Computed values

[PBE] Mg2VPt5B2 (P4/mbm): average volume per atom = 14 A^3/atom